DFT results

α-quartz SiO₂ [P3₂21], Zr–vacancy complex (Zr_Si–V_Si), charge -1, spin 1/2, about C1 symmetry, nucleus: Zr with 6 O at 1.96 to 2.42 Å, part of the defect, 2.42 Å from the atom with the most spin by DD-PBE0 on HSE06 geometries (remark: the isotropic part lacks core polarization) -> Zr-91 spin-dipolar hyperfine constant A_dip (A∥ = A_iso + 2A_dip) 0.39 MHz